* YAuOS (Cmme), +2% biaxial strain in the (001) plane: HSE06 calculated VBM–CBM gap 1.21 eV
* MoPt4 (I4/m), under biaxial strain of -1.2% in the (001) plane: PBEsol+DMFT calculated VBM–CBM gap 0.00 eV
* Nb2Mo2CN3 (P3m1), under uniaxial strain of -2.4% in the [0001] direction: r2SCAN calculated VBM–CBM gap 0.00 eV
* Bi4SSe3Te2 (R3m): rev-vdW-DF2 calculated VBM–CBM gap 0.45 eV
* BaPd4O8 (R-3m): HISS+SOC (remark: doubtful) calculated VBM–CBM gap 0.58 eV
* Pb7SiC4 (P3m1), 8 GPa: LDA calculated VBM–CBM gap 0.00 eV
* TaCr8 (I4/mmm), [100]–[001] shear strain: +1.12%: r2SCAN calculated VBM–CBM gap 0.00 eV
* NbSe2Cl2, sheet, +2% uniaxial strain in its plane, at right angles to a shortest lattice vector: GW (G₀W₀@r2SCAN) calculated VBM–CBM gap 2.98 eV
* Rb3RhO4 (I4/mmm), under uniaxial strain of -1% in the [100] direction: HSE06 calculated VBM–CBM gap 1.06 eV
* ZrIrAs (P4/nmm): N12-SX calculated VBM–CBM gap 0.00 eV
* C18H12CuS12 (P-1): PBEsol+D3(BJ) calculated VBM–CBM gap 0.00 eV
* Mo3C (Pnma): HISS calculated VBM–CBM gap 0.00 eV
* K5CuAs2 (R-3m): PBEsol calculated VBM–CBM gap 0.69 eV
* C8H6F3NO (P-1), 4.5 GPa: TASK calculated VBM–CBM gap 3.72 eV
* ZrIr3Ge2Si2 (Pm): LDA calculated VBM–CBM gap 0.00 eV
* Ag2CdSiS3Te (Cm), under biaxial strain of +0.8% in the (001) plane: HSE03 calculated VBM–CBM gap 1.32 eV
* Sr2Ca2SbBiSe (I4mm): PBEsol calculated VBM–CBM gap 0.65 eV
* BaP2O4H4 (Ccce), under uniaxial strain of +0.5% in the [001] direction: MS-B86bl calculated VBM–CBM gap 5.67 eV
* Ag4Sn (C2/m), +2.4% biaxial strain in the (100) plane: optB88-vdW calculated VBM–CBM gap 0.00 eV
* Pd2Al (C2/m): HSE06 calculated VBM–CBM gap 0.00 eV
* YIn3AlN5 (Imm2), constrained to the ScIn3AlN5 lattice: DD-PBE0 calculated VBM–CBM gap 1.47 eV
* NiPt2AgAl4 (Pmmm): HSE06 calculated VBM–CBM gap 0.00 eV
* NaC2N3 (Pnma): LC-ωPBE calculated VBM–CBM gap 11.71 eV
* Ir3Te4 (R-3m): r2SCAN calculated VBM–CBM gap 0.00 eV
* Co8P8Te5Se3 (P1), -1% biaxial strain in the (001) plane: TPSSh calculated VBM–CBM gap 1.01 eV
* Zr5Te4 (I4/m), -4.5% biaxial strain in (001), no Poisson relaxation: revTPSS calculated VBM–CBM gap 0.00 eV
* SnSeO (P31), under biaxial strain of +0.5% in the (0001) plane: mTASK calculated VBM–CBM gap 2.40 eV
* NbRuCoAl (F-43m): GW (G₀W₀@PBE) calculated VBM–CBM gap 0.00 eV
* MoTaSnS6 (Cm): HSE06 calculated VBM–CBM gap 0.00 eV
* Sr2AuCuP2 (P-6m2), on the lattice of Sr2NiCuP2: LDA calculated VBM–CBM gap 0.00 eV
* TaTiMo5Pd (Immm): HSE06 calculated VBM–CBM gap 0.00 eV
* BaSrIn4O8 (Pm), at 4 GPa: optB88-vdW calculated VBM–CBM gap 2.16 eV